[r2SCAN] AlIn2PAs2 (P3m1), antimony incorporated on the arsenic sublattice (site 3 of 4), 1 out of 16: cell length a = 4.179 Å, c lattice constant = 20.54 Å, mean distance between the dopant and its 4 nearest neighbours = 2.687 Å, volume change per atom = 1.002 %
[MACE-MPA-0 (machine-learned potential)] Sn2Ga3PtY3 (P-62m): E_f = -0.8 eV atom⁻¹
[HSE06] titanium monosulphide (TiS) (I4_1md), (100) slab, 11.2 Å slab: CBM depth below vacuum = 4.2 eV
[PBEsol+SOC] CoTa3 (Pm-3n), nickel incorporated on the cobalt sublattice, 1 out of 8: N(E) within ~0.4 eV of EF = 0.808 states/eV per atom